{"compound": "SnGe2SiO8", "space_group": "No. 12", "method": "DFT (PBEsol)", "remark": "without LO-TO splitting", "ω_max(Γ) [cm⁻¹]": 816}
{"compound": "Tl4AsBi3", "space_group": "P-43m", "method": "r2SCAN meta-GGA", "remark": "without LO-TO splitting", "ω_max(Γ) [cm⁻¹]": 154}
{"compound": "Mn2La2O3Te2", "space_group": "No. 139", "system": "(100) plane strained biaxially by -2.4%", "method": "r2SCAN meta-GGA", "remark": "without LO-TO splitting", "ω_max(Γ) [cm⁻¹]": 449}
{"compound": "Ga5InP3Sb3", "space_group": "No. 156", "method": "GAM", "remark": "doubtful: differences from other cells or methods may come from unequal k-meshes, smearings or other settings; without LO-TO splitting", "ω_max(Γ) [cm⁻¹]": 339}
{"compound": "TaNb2VN4", "space_group": "Pmm2", "method": "DFT (PBEsol)", "remark": "without LO-TO splitting", "ω_max(Γ) [cm⁻¹]": 622}
{"compound": "GePtO4", "space_group": "No. 65", "method": "MACE-MPA-0 (machine-learned potential)", "remark": "without LO-TO splitting", "ω_max(Γ) [cm⁻¹]": 682}
{"compound": "Ti3AuN", "space_group": "Pm-3m", "system": "+3% biaxial strain in the (001) plane, other dimensions held", "method": "PET-OMat-S (machine-learned potential)", "remark": "without LO-TO splitting", "ω_max(Γ) [cm⁻¹]": 616}
{"compound": "sudovikovite (platinum(IV) selenide)", "system": "shear strain of +0.75% between the [11-20] and [0001] directions", "method": "rVV10", "remark": "without LO-TO splitting", "ω_max(Γ) [cm⁻¹]": 206}